Crystal, Theory, Remark, Result
monolayer phosphorene on CuZn(110), r2SCAN+rVV10, -, work of adhesion W_adh for rigid separation 1.014 J/m^2; equilibrium interlayer distance deq 2.505 Å; WF of the contact 4.702 eV; shift of the vacuum level caused by the 2D overlayer 0.001 eV
"cubic InP(111)B/zinc-blende AlSb(111)A heterointerface, coincidence cell 4", HSE06, not checked against measurements, valence-band offset (InP minus AlSb) -0.70 eV; conduction-band offset (InP minus AlSb) -0.87 eV
rhombohedral InSe(0001)/tetragonal MgSiAs2(100) interface, r2SCAN+rVV10, -, interfacial work of separation 0.31 J/m^2; smallest cross-interface atomic separation 2.74 Å; interfacial dipole -0.16 eV
Pm-3m SrMg(100) on P63/mmc BaAgSb(10-10), r2SCAN+rVV10, this method failed a lab check: work of separation, interfacial work of separation 1.02 J/m^2
GaN channel with a Zn0.8Si0.2O1.2 dielectric, r2SCAN with hybrid band edges, a learned potential made the glass; this method failed a lab check: barrier for electrons, conduction-edge offset (Zn0.8Si0.2O1.2 relative to GaN) 0.42 eV
trigonal Ta2C(0001)/bcc Nb(111) interface, r2SCAN+rVV10, -, interfacial work of separation 4.22 J/m^2; smallest cross-interface atomic separation 2.66 Å; contact potential difference Φ(Ta2C) − Φ(Nb) 1.14 eV
CdNb on amorphous HfO2, r2SCAN, a learned potential made the glass; this method failed a lab check: effective work function on HfO₂, "effective gate work function φm,eff 3.742 eV"
ErSb/6H-SiC(0001) interface, r2SCAN, -, specific interfacial energy 1.66 J/m^2
film of Ta3Pt on HfSiO4, r2SCAN, a learned potential made the glass, work function of the separated electrode 4.137 eV; work of adhesion Wad for rigid separation 1.915 J/m^2
Bi(0001) deposited on Ti2N(101), r2SCAN+rVV10, -, interfacial work of separation 1.80 J/m^2; wetting angle 0 °; interlayer distance at the interface 1.71 Å
MoSi2N4/MoxW1−xTe2 (x = 0.75) vdW heterojunction, HSE06 with r2SCAN's spin-orbit shift, -, calculated band gap of Mo0.75W0.25Te2 1.328 eV; calculated band gap of MoSi2N4 2.396 eV
hexagonal Zr5Al3C(0001)/antifluorite Li2O(111) Schottky contact, r2SCAN+rVV10 with HSE06 band edges, this method failed a lab check: a barrier's change between two metals on one substrate, Schottky barrier height for electrons 2.90 eV; Schottky barrier height for holes 3.76 eV
WSeS/PtTeS vdW heterojunction, r2SCAN+rVV10 with HSE06 band edges, this method failed a lab check: barrier for holes, valence-band offset (PtTeS minus WSeS) -0.518 eV
PdGe/GaAs(110) interface, r2SCAN, -, specific interfacial energy 0.88 J/m^2
trigonal Ge2Sb2Te5(0001)/rhombohedral YOF(0001) interface, r2SCAN+rVV10, -, interfacial work of separation 0.24 J/m^2; smallest cross-interface atomic separation 3.19 Å; interfacial dipole 0.19 eV
film of NiPb on HfSiO4, r2SCAN, a learned potential made the glass; this method failed a lab check: effective work function on HfO₂, "effective gate work function φm,eff 4.312 eV"
Sn(100) deposited on PbWO4(101), r2SCAN+rVV10, this method failed a lab check: a work of adhesion's change between two substrates, interfacial work of separation 0.39 J/m^2; work of adhesion Wad (at most 2γ_metal) 0.39 J/m^2; wetting angle 110 °
"LaAlxSc1−xO3 (x = 0.5)–NaTaxNb1−xO3 (x = 0.5) heterointerface, pseudomorphic on NaTa0.5Nb0.5O3(001)", a dielectric-dependent hybrid + spin-orbit coupling, -, valence-band offset (LaAl0.5Sc0.5O3 minus NaTa0.5Nb0.5O3) 0.100 eV; calculated band gap of LaAl0.5Sc0.5O3 6.534 eV; calculated band gap of NaTa0.5Nb0.5O3 3.959 eV
cubic CdF2(111)/orthorhombic InVO4(010) heterointerface, r2SCAN+rVV10 with HSE06 band edges, -, valence-band offset (CdF2 minus InVO4) -1.24 eV; conduction-band offset (CdF2 minus InVO4) -0.66 eV
R-3m B(11-20) on Ia-3 In2O3(110), r2SCAN+rVV10 with HSE06 band edges, -, valence-band offset (B minus In2O3) 2.80 eV; conduction-band offset (B minus In2O3) 2.25 eV
Cmc21 Si2N2O(110) on Fm-3m ZrO2(110), r2SCAN+rVV10 with HSE06 band edges, -, valence-band offset (Si2N2O minus ZrO2) 0.46 eV; conduction-band offset (Si2N2O minus ZrO2) 2.12 eV
TiC on Cd2SeTe(001), r2SCAN with HSE06 band edges, this method failed a lab check: a barrier's change between two contacts on one III–V crystal; this method failed a lab check: a barrier's change between two nitrides or other such compounds on Si or Ge, Schottky barrier height for electrons -0.04 eV; Schottky barrier height for holes 1.13 eV
1T'-MoTe2(001)/orthorhombic Ag3PS4(110) interface, r2SCAN+rVV10, this method failed a lab check: work of separation, interfacial work of separation 0.32 J/m^2
TaCr2 on ZnO(000-1), r2SCAN, -, specific interfacial energy -1.26 J/m^2